Calculated properties

| Crystal | Space group | System | Method | Remark | Result |
|---|---|---|---|---|---|
| clean (001) surface of monoclinic HfO<sub>2</sub> | - | ordered monolayer of the thiol C12H10S (R-SH → RS* + H*, R = biphenyl-4-yl, H* on a surface anion), surface density 3.79 molecules per nm², 2 in each cell | BEEF-vdW on rev-vdW-DF2 geometries | this kind of calculation missed its lab check; such changes were mostly too negative | work function change upon coating (vacuum level shift, no band bending) -1.18 eV |
| orthorhombic NbRh | Pmma | r2SCAN-optimized geometry with lattice parameters b < c < a | r2SCAN+SOC | - | product of bulk resistivity and electron mean free path for current along a, with constant mean free path 12.1 ×10⁻¹⁶ Ω m²; ρλ along the b axis at constant λ 6.66 ×10⁻¹⁶ Ω m²; ρ₀λ product along c (constant mean free path approximation) 7.58 ×10⁻¹⁶ Ω m²; ρλ product (constant mean free path, from the direction-averaged conductivity) 8.22 ×10⁻¹⁶ Ω m² |
| V_O near the Al<sub>2</sub>O<sub>3</sub>/In<sub>0.5</sub>Ga<sub>0.5</sub>As(001) interface (As-terminated In<sub>0.5</sub>Ga<sub>0.5</sub>As) | - | 3.6 Å into the amorphous Al2O3 from interface 1, the upper As-terminated (001) face of In0.5Ga0.5As against Al2O3, at a site bonded to 3 Al, Fermi level at the VBM of In0.5Ga0.5As, against O2 molecules | DFT (r2SCAN) | one site in one model; not checked against measurements | E^f (q = 0) 6.87 eV |
| beta-silicon nitride | P6<sub>3</sub>/m | oxygen–hydrogen defect pair (O<sub>i</sub>–H<sub>i</sub>), charge 0, spin 1/2, about C1 symmetry, nucleus: O with 1 H at 0.97 Å, part of the defect and with the most spin | hybrid DFT (HSE06) | this charge is never the stable one | p contribution to the site's PAW-sphere spin magnetisation 0.542 electrons |
| Si(001)-(2×1):H with a single Ga atom directly beneath the reaction site | - | reaction H* + H* → H2(g) (recombinative desorption) at the two atoms of one dimer (Si-H and Si-H), slab model with a 2.36 nm² lateral cell | RPBE//r2SCAN+rVV10 | r2SCAN+rVV10 missed its lab check on barriers | energy barrier 2.05 eV; energy barrier of the reverse surface reaction, from adsorbed products 0.76 eV |
| cubic iridium | Fm-3m | N on an interstitial site at the 90° (edge) 1/2⟨110⟩ dislocation, 1/2⟨110⟩(111) slip system, dislocation line along ⟨112⟩, one defect every 9.4 Å along the dislocation | DFT-PBEsol | the same calculation in r2SCAN missed its lab check in other metals; the core shifts or is rebuilt, so it depends on the defects' spacing | defect–dislocation binding energy, positive for attraction 2.00 eV |
| SiFI3* → SiI3* + F* on Ni/Si-terminated NiSi(111) | - | - | rev-vdW-DF2 | not checked against measurements | energy change of the surface reaction, each species adsorbed on its own -1.60 eV |
| fluorinated β-Ga<sub>2</sub>O<sub>3</sub>(010) with 11.6 F/nm² | - | reaction Ga(NMe2)2* + F* + HNMe2(g) → Ga(NMe2)3* + HF(g) at a top Ga atom (originally bonded to 3 F and 2 O), periodic surface cell, 1.37 nm² in area | RPBE//r2SCAN+rVV10 | not checked against measurements; a state may be metastable; the surface is metastable, as it has a lower form | ΔE of ligand uptake 0.48 eV |
| atomic Cl adsorbed on amorphous InGaZnO4 with 6.9 OH per nm² | - | coverage 0.86 per nm² | r2SCAN+rVV10 | one small patch, and a learned potential made the glass; the surface is metastable, as it has a lower form | surface distortion energy 2.58 eV; adsorbate-surface interaction energy E<sub>int</sub> at the adsorbed geometry -4.26 eV; E<sub>c</sub>^nl contribution to E<sub>ads</sub> -0.32 eV; ΔE<sub>ZPE</sub> on adsorption 0.03 eV; highest normal-mode wavenumber of the adsorbate in the harmonic approximation 340 cm^-1 |
| protolysis reaction MoCl<sub>5</sub>(g) + CH<sub>3</sub>CH(CH<sub>3</sub>)OH(g) → Mo(CH<sub>3</sub>CH(CH<sub>3</sub>)O)Cl<sub>4</sub>(g) + HCl(g) | - | - | ωB97X-D3(BJ) | - | Mo-O distance (new bond, first product) 1.75 angstrom; Mayer bond order of the new Mo-O bond in the first product 1.22; Hirshfeld partial charge on the Mo atom of the first product 0.71 e; H-Cl distance (new bond, second product) 1.28 angstrom; Mayer bond order of the new H-Cl bond in the second product 0.99 |
| amorphous SiO<sub>2</sub> surface bearing 4.1 OH groups per nm² | - | reaction O-H* + MoCl5 → O-MoCl4* + HCl at a full inhibitor layer of tris(dimethylamino)(methyl)silane (bound by SiMe(NMe2)3 + H* → SiC5H15N2* + C2H7N; 1.4 per nm²), less one molecule per cell,, cell footprint 1.45 nm², gas pressure set to 10 Pa | transition-state theory on r2SCAN+rVV10 | not checked against measurements; one patch of a glass that a learned potential made; the slab has a lower form; with estimated vibrations | lg(k<sub>des</sub>/s⁻¹) for gaseous product desorption, T = 400 °C 12.5; log10 of the reactive uptake coefficient at 400 °C -1.7 |
| clean (111) surface of platinum | - | one impact of a neutral 4 eV Xe atom, incidence angle 45° from the surface normal, impact parameters 0.70 and 1.57 Å to two top-layer Pt atoms, slab at 0 K | r2SCAN molecular dynamics | one trajectory, not a mean | final kinetic energy E<sub>k</sub> of the atoms left behind after a 449 fs simulation 0.55 eV; final potential energy gain after 449 fs 0.77 eV; heat carried away to the surrounding material via damping during the entire 449 fs simulation 0.34 eV |
| hexagonal Lu<sub>5</sub>In<sub>3</sub> | P6<sub>3</sub>/mcm | r2SCAN lattice parameters and atomic positions | r2SCAN+SOC | a lower, magnetic state may exist | specific Sharvin conductance, (0001) plane 0.299 ×10¹⁵ S/m²; specific Sharvin conductance, (10-10) plane 0.251 ×10¹⁵ S/m²; specific Sharvin conductance, (11-20) plane 0.262 ×10¹⁵ S/m²; specific Sharvin conductance, (10-11) plane 0.295 ×10¹⁵ S/m² |
| isolated neutral F–Ga diatomic system | - | head-on impact, CM-frame energies, lowest electronic state obtained | scalar-relativistic CCSD(T) | not checked against measurements | turning-point distance for a collision energy of 1000 eV 0.4079 angstrom; turning-point distance for a collision energy of 3000 eV 0.2652 angstrom |
| fluorine-passivated Si(100)-2×1 surface with one fluorine atom on each dimer atom | - | etch step (*Si)CF3 → *SiF + CF2(g) (CF2 leaving; once the site has reacted with 2 F2; C in place of the reacting Si atom), simulation box with 1.18 nm² in-plane area | HSE06-D3(BJ)//r2SCAN+rVV10 with a ωB97M-V cluster correction | not checked against measurements; may include the relief of strain in an etched pit; other bonds change too | reaction energy (to the adsorbed products, before desorption) 0.70 eV |
| amorphous phase of In-Ga-Zn-O with 1:3:2 cation stoichiometry | - | defect-free, melt-quenched sample 1 | LAK ΔSCF on r2SCAN geometries | such values missed their lab check; a learned potential made the glass | shift of the mean ΔBE (O 1s − In 3d) from its value in crystalline In<sub>2</sub>O<sub>3</sub> 0.20 eV; shift in the mean binding-energy separation (O 1s minus Ga 2p) with respect to crystalline β-Ga<sub>2</sub>O<sub>3</sub> -0.24 eV; shift of the mean ΔBE (O 1s − Zn 2p) from its value in crystalline ZnO -0.19 eV |
| surface reaction HN(CH<sub>3</sub>)<sub>2</sub>_ads → N(CH<sub>3</sub>)<sub>2</sub>_ads + H_ads on single-crystal Mo(111) | - | - | harmonic transition-state theory on r2SCAN+rVV10//rev-vdW-DF2 | the same calculation in rev-vdW-DF2 missed its lab check on barriers | log10 of the forward rate constant in s⁻¹ at 200 °C 6.4; log10 of the forward rate constant in s⁻¹ at 300 °C 7.6; log10 of the forward rate constant in s⁻¹ at 400 °C 8.4; log10 of the site-normalized backward rate constant in s⁻¹ at unit coverages, 300 °C -0.3; log10 of the reactive sticking coefficient at 300 °C 0.0 |
| bare (100) face of TiN | - | reaction Hthd → thd* + H* (by O-H scission, with the H going to the surface's N; Hthd = 2,2,6,6-tetramethyl-3,5-heptanedione (enol)), 1.78 nm² of surface per supercell | optB88-vdW//r2SCAN+rVV10 | r2SCAN+rVV10 missed its lab check on barriers; a structure isn't fully relaxed; the path was followed in a higher electronic state | reaction barrier from the adsorbed state 0.92 eV; E<sub>TS</sub> − E(separated reactants) -1.24 eV |
| single Ca atom on freestanding monolayer h-BN with a tetravacancy (one B and its three nearest neighbours missing) | - | - | HSE06+rVV10 on r2SCAN+rVV10 geometries | the same calculation in r2SCAN+rVV10 missed its lab check | E<sub>b</sub> at the lowest-energy site, relative to the free atom (positive = bound) 0.99 eV; energy at the penetration transition state, referenced to the free atom -0.64 eV; energy relative to an adatom on the pristine sheet at its deepest site -0.77 eV; E<sub>TS</sub> for penetration vs. adatom on the pristine sheet -0.42 eV |
| gas-phase reaction BBr3(thf) → BBr3 + THF | - | thf: tetrahydrofuran | a collision-limit estimate on CCSD(T)//PBE0-D3(BJ) | not checked against measurements | log10 k<sub>∞</sub> (s⁻¹), upper bound, 200 °C 9.4; log10 k<sub>∞</sub> (s⁻¹), upper bound, 300 °C 11.0; log10 k<sub>∞</sub> (s⁻¹), upper bound, 400 °C 12.2 |
| gaseous Hf(OEt) | - | name: ethoxohafnium | binary-encounter-Bethe (BEB) theory on Hartree-Fock orbitals with an ωB97M-V threshold | not checked against measurements; its ionization threshold is unsure; Hartree-Fock's electronic state may differ from DFT's | total electron ionization (EI) cross-section maximum 12.9 Å²; E(σ<sub>max</sub>) for electron-impact ionization 64 eV |
| gas-phase dissociative ionization e⁻ + HfMeF3 → HfMeF2 + F⁺ + 2 e⁻ | - | - | r2SCAN-D4//ωB97X-D3(BJ) | not checked against measurements | thermodynamic energy threshold E<sub>thr</sub> at 0 K 24.62 eV |
| fifth transition state in the aqueous cleavage of the Si-O bond of SiF3-OSiH3 (a cluster model of SiO2) by H2PO4⁻ | - | 3 further explicit waters, etchant at 1 mol/L, associative path; at this point: Si-O breaks | ωB97M-V/SMD//B3LYP-D4 | - | Wiberg bond index of the Si–O bond to the leaving group 0.05; charge of the central Si in Knizia's intrinsic atomic orbital scheme 2.00 e; partial charge on the leaving oxygen from intrinsic atomic orbital analysis -0.92 e |
| bare Cu(111) substrate | - | ordered monolayer of the carboxylic acid C11H5F17O2 (R-COOH → RCOO* + ½ H2, R = 1H,1H,2H,2H-perfluorodecyl) | optB88-vdW on rev-vdW-DF2 geometries | this kind of calculation missed its lab check | coverage Γ of lowest E per molecule (tested at 2.6, 3.04 and 3.64) 3.64 molecules/nm² |